Simulation summary

## BiSb3As4Te4 [Cm]
r²SCAN+rVV10 results
remark: doubtful: it includes the strain energy of another functional's geometry
ΔEf: 0.0 eV/atom

## Hf4GaGeB2 [P-6m2], in the Hf4GaGeC2 lattice
PET-MAD-S 1.6 (machine-learned potential) results
elastic stiffness c44: 110.2 GPa
Voigt-Reuss-Hill Poisson ratio ν_VRH: 0.280
polycrystalline P-wave velocity: 4.646 km/s
transverse sound velocity vt of the polycrystalline aggregate: 2.570 km/s
θD from elastic constants: 338.3 K

## HfGeO4 [Cmmm]
r2SCAN meta-GGA results
θD from elastic constants: 593.0 K

## Pt2In3 [P-3m1], [11-20] axis strained by -3%, remaining dimensions unchanged
DFT (PBEsol) results
remark: doubtful
elastic strain energy: 10.76 meV per atom